Calculated properties

compound  system  method  remark  net growth per cycle of tungsten at a deposition temperature of 100 °C [atoms/nm²]  net growth per cycle of tungsten at a deposition temperature of 300 °C [atoms/nm²]  net growth per cycle of tungsten at a deposition temperature of 400 °C [atoms/nm²]
W deposition on an W(110) substrate by thermal ALD with sequential exposures to WOF4 and then CH3CH(CH3)OH  doses: 10 Pa for 2 s then 100 Pa for 10 s, with 5 s purges  a mean-field microkinetic model on optB88-vdW//rev-vdW-DF2 (worse than guessing on published processes)  this model missed its lab check; saturation is unsure, as dense layers rebuild the surface; no growth of W; that may be false, as this functional puts deposition too far uphill  0.00  0.00  0.00